Calculated properties

[r2SCAN molecular dynamics] gallium(III) arsenide (F4̄3m), recoiling As atom, 4-fold coordinated by Ga, 144 atoms in the cell, 0 K, knock-on direction ≈3° from [100] and 52° from an outward bond vector, Ga atom 4.3 Å ahead and 1.9 Å off that line, one run with recoil energy 13.1 eV: kinetic energy of the primary knock-on atom at 6.91 fs = 12.23 eV, kinetic energy of the primary knock-on atom at 8.92 fs = 11.71 eV, kinetic energy of the primary knock-on atom at 13.07 fs = 10.43 eV, kinetic energy of the primary knock-on atom at 19.82 fs = 8.36 eV, kinetic energy of the primary knock-on atom at 27.38 fs = 6.70 eV, kinetic energy of the primary knock-on atom at 41.83 fs = 4.95 eV
[RPBE-D3//r2SCAN+rVV10] InMe3 adsorbed on Si(100)-(2×1), with one Cl on each dimer atom, coverage 0.85 per nm², reacted: split into InC2H6Cl (with Cl from the surface, unbound) and CH3 (on Si), 1 In-C bond opened (remark: not checked against measurements; other products may be lower): reactive adsorption energy relative to the gas-phase molecule (negative = exothermic) = -1.26 eV
[harmonic transition-state theory on r2SCAN+rVV10//rev-vdW-DF2] the reaction OCHC(O)O* → OC(O)CO* + H* on Cu(111) (remark: the same calculation in rev-vdW-DF2 missed its lab check on barriers): log10 k_fwd (s⁻¹) at 200 °C = 3.4, log10 k_fwd (s⁻¹) at 300 °C = 5.1, log10 k_fwd (s⁻¹) at 400 °C = 6.2, log10 of the reverse rate constant in s⁻¹ at 300 °C, per site at unit coverages = 8.3
[a collision-limit estimate on r2SCAN-D4//PBE0-D3(BJ)] the gas-phase reaction AgCl(PEt3) → AgCl + PEt3 (remark: not checked against measurements): log10 of an upper bound on the high-pressure rate constant in s⁻¹ at 200 °C = -5.0, log10 of an upper bound on the high-pressure rate constant in s⁻¹ at 300 °C = -0.9, log10 of an upper bound on the high-pressure rate constant in s⁻¹ at 400 °C = 1.9
[DFT (r2SCAN)] amorphous In-Zn oxide (In:Zn = 1:3), O atom (bonded to 4 Zn; 3.28 Å from the defect) at an O vacancy (charge +2; the missing O was bonded to 4 Zn; nearest metals Zn at 2.4 Å, Zn at 2.5 Å, Zn at 2.6 Å, Zn at 2.6 Å and Zn at 3.3 Å) (remark: not checked against measurements; a learned potential made the glass; includes a lasting rearrangement of the glass; without the cell's charged background, about 0.2 eV higher per unit of positive charge; with the core hole its sign may differ): initial-state ΔBE(O 1s) vs. the O mean in the defect-free film = 0.21 eV, initial-state oxygen 1s core-electron binding energy minus that of the same atom without the defect = 0.02 eV
[rev-vdW-DF2] Ni in place of one Mo atom 0.1 Å below the Mo/Si-terminated tetragonal MoSi2(110) surface (remark: this method missed its lab check on pure metals): formation energy of substitutional Ni with respect to elemental solid Mo and ferromagnetic bulk Ni = -0.64 eV, segregation energy E_seg with respect to the same type of site at a depth of 4.6 Å (negative if this site is favoured) = -2.75 eV
[DFT (r2SCAN)] extra La atom in phosphosilicate glass with one P to eight Si, defect charge +1, energetically preferred site of each cell, arithmetic mean over cells (remark: this method missed its lab check; the glass is a bond-switching model): nearest-neighbour distance from La = 2.16 Å
[rev-vdW-DF2] surface-bound CH₃O on the mixed Ni/Si-terminated (111) plane of NiSi, simulation cell of 1.16 nm² in the surface plane (remark: not checked against measurements): coverage-dependent average formation energy per adsorbate, θ = 0.9 nm⁻², relative to CH₄, H₂O and H₂ in the gas phase = -0.37 eV, coverage-dependent average formation energy per adsorbate, θ = 2.6 nm⁻², relative to CH₄, H₂O and H₂ in the gas phase = -0.37 eV, coverage-dependent average formation energy per adsorbate, θ = 4.3 nm⁻², relative to CH₄, H₂O and H₂ in the gas phase = -0.20 eV, coverage-dependent average formation energy per adsorbate, θ = 5.2 nm⁻², relative to CH₄, H₂O and H₂ in the gas phase = -0.17 eV, coverage-dependent average formation energy per adsorbate, θ = 7.8 nm⁻², relative to CH₄, H₂O and H₂ in the gas phase = 0.05 eV
[r2SCAN+rVV10//rev-vdW-DF2] [Al(N(CH₃)₂)2I] adsorbed on the Al₃Sc(111) slab with both Al and Sc in its terminating layer (remark: the same calculation in rev-vdW-DF2 missed its lab check; some starts fell apart, so it may be short-lived): adsorption energy (negative values indicate binding) = -2.30 eV, formation energy E_f with respect to solid aluminum and gaseous CH₄, NH₃, HI and H₂ = 0.45 eV
[optB88-vdW//rev-vdW-DF2] reaction Ru(acac)2(CO)2* → Ru(acac)2(CO)* + CO* on Al-terminated RuAl(100) precovered with 1.9 acac per nm², 1.61 nm² cell, acac: acetylacetonate (remark: the same calculation in rev-vdW-DF2 missed its lab check on clean surfaces' barriers; the barrier may be too high, as the path starts above the reactants' lowest state; the saddle has no imaginary mode on a rigid slab; any barrier to entering the layer is left out): apparent activation barrier, referenced to the gas-phase reactant = -2.34 eV
[optB88-vdW//rev-vdW-DF2] adsorbed CHCHCHC on Ru(0001) with preadsorbed N at 3.9 atoms/nm², simulation cell of 1.02 nm² in the surface plane (remark: the same calculation in rev-vdW-DF2 missed its lab check on clean surfaces; the layer rearranges into a higher form than its reference, and a lower one may exist; the search may have missed a lower arrangement of the layer): E_form using CH₄ gas and H₂ gas as references = 4.10 eV, coverage-induced change in adsorption energy from the clean surface (positive if weaker) = 0.89 eV
[RPBE + defect scattering theory] cobalt disilicide (Fm3̄m), C_{Si} defect (remark: not checked against measurements): residual resistivity increase per at.% of defects, dilute limit = 22.2 μΩ cm per at.%
[r2SCAN+rVV10] Ni_4 on clean MgO(100), most stable isomer lying flat on the surface: shortest intracluster Ni–Ni distance = 2.27 Å, shortest distance to a surface O atom = 2.00 Å, cluster net charge from Bader analysis = -0.38 e, net spin magnetization of the cluster by Hirshfeld partitioning = 0.0 μB, energy to detach the cluster from the support with its shape held frozen (positive if bound) = 3.70 eV
[LAK on r2SCAN geometries] amorphous phase of InGaZnO₄ (270 K/ps quench), O atom (bonded to 2 In and 2 Ga at 1.89 to 2.23 Å), quenched sample no. 3, free of defects (remark: such values missed their lab check; a learned potential made the glass): NQCC C_Q for ¹⁷O = -1.91 MHz
[G0W0@r2SCAN + r2SCAN relaxation energies] C-type scandia, Mgᵢ defect (remark: a lower state may be missing; the carriers may be the host's own; the host's gap may be too narrow; the carriers probably lie mostly on the host's atoms; not converged with the cell's size; not checked against measurements): (+2/+1) level relative to the valence band maximum = 5.33 eV
[PBE0-D3(BJ)/SMD//B3LYP-D4] aqueous Si–N cleavage of the Si(OH)₂F-NHSiH₃ cluster model of SiN_x with water as the reactant and H₃PO₄ as the promoter, 3 additional explicit H₂O, etchant at 1 mol L⁻¹, associative reaction path (remark: this method missed its lab check): relative Gibbs energy of the pre-reactive complex (25 °C, separated reactants as zero) = 17.5 kJ/mol, G_rel of the 1st TS (forming Si–O bond, 25 °C, zero at separated reactants) = 37.7 kJ/mol, Gibbs free energy of the first intermediate (adduct) relative to the separated reactants at 25 °C = 36.1 kJ/mol, Gibbs free energy of the second transition state (H transfer) relative to the separated reactants at 25 °C = 35.0 kJ/mol, relative free energy at 25 °C of the adduct formed as the second intermediate, with the sum of the isolated reactants set to zero = 32.1 kJ/mol, G(INT3, adduct) − G(separated reactants) at 25 °C = 7.1 kJ/mol
[LDA on PBEsol geometries] tungsten (Im3̄m), randomly placed Al atoms on W sites, 6.0 for every 100 atomic sites of the perfect crystal: N(E_F) = 0.43 states/(eV atom)
[RPBE] NH₃ adsorbate on a clean TiN(100) substrate, adsorbed as the whole molecule, 0.86 per square nanometre: shortest bond from adsorbate N to surface Ti = 2.38 Å
[RPBE at r2SCAN's lattice] 4H-silicon carbide, P_{C}-Sc_{Si} associate, 4H polytype, charge +1, Cs but nearly C3v symmetry, atom: the defect's P, with 3 Si and 1 Sc as neighbours: highest single-atom vibrational wavenumber with all other atoms frozen = 446 cm⁻¹
[DD-PBE0 on HSE06 geometries] wurtzite AlN (P63mc), Ge on N's site, charge 0, spin 1/2, about C1 symmetry, nucleus: Al with 3 N at 1.85 to 1.88 Å and 1 Ge at 2.28 Å, 2.28 Å from the atom with the most spin (remark: the isotropic part lacks core polarization): isotropic component of the aluminum-27 hyperfine interaction = 106 MHz, ²⁷Al anisotropic hyperfine constant b (A∥ = a + 2b) = 18.1 MHz
[DFT-LDA] anatase TiO₂:Ba,H (1 Ba replacing Ti, 2 interstitial H, 16-formula-unit cell), lowest-energy arrangement identified, zero stress, space group C2, ideal anatase setting with a ≤ b, monodomain, clamped (constant-strain) response at 0 K (remark: the same calculation in r2SCAN+rVV10 missed its lab check): average static permittivity ⟨ε_s⟩ = 34.3, static relative permittivity along the a axis = 38.0, zero-frequency dielectric constant for E ∥ b = 38.0, static relative permittivity along the c axis = 27.0
[r2SCAN+rVV10] a-SiO₂ with an OH site density of 4.1 sites/nm², reaction O-H* + Ru(EtCp)2 → O-Ru(EtCp)* + EtCpH (Ru(EtCp)2 = bis(ethylcyclopentadienyl)ruthenium) at a full inhibitor layer of dichlorodimethylsilane (bound by SiMe2Cl2 + H* → SiC2H6Cl* + HCl; 2.8 per nm²), lateral cell area: 1.45 nm² (remark: one patch of a glass that a learned potential made; the slab has a lower form): reacting H–C bond distance at the saddle point = 1.14 Å, reacting Ru–O bond distance at the saddle point = 2.81 Å, reacting O–H bond distance at the saddle point = 1.75 Å, reacting ruthenium–carbon distance at the transition state, shortest of 5 = 2.19 Å, r_TS(Ru–C), longest of 5 reacting contacts = 2.43 Å
[r2SCAN+rVV10] ferroelectric Pca2_1 HfO₂(001) film sandwiched between W(110) electrodes under short-circuit conditions, 4 cation planes thick, bcc W strained to fit the film, abrupt single-domain model, polarization counted from cubic fluorite, planes counted from the interface that the polarization points away from (remark: not checked against measurements): electronic density of states D(E_F) in cation layer 1 = 0.10 per eV per cation, electronic density of states D(E_F) in cation layer 2 = 0.0058 per eV per cation, electronic density of states D(E_F) in cation layer 3 = 0.0093 per eV per cation, electronic density of states D(E_F) in cation layer 4 = 0.26 per eV per cation
[r2SCAN-D4//rev-vdW-DF2] solid Pd(C9H5F5NO)2 (C9H5F5NO has SMILES [O-]C(=Cc1ccccn1)C(F)(F)C(F)(F)F), molecular crystal, SG P21/c, 2 f.u./primitive cell (remark: the same calculation in rev-vdW-DF2 missed its lab check on differences between like compounds): ΔE_sub (static, no vibrations) = 154.4 kJ/mol, enthalpy of sublimation at 298 K, estimated as the static sublimation energy minus 2RT = 149.4 kJ/mol, static sublimation energy (D4 dispersion term only) = 97.5 kJ/mol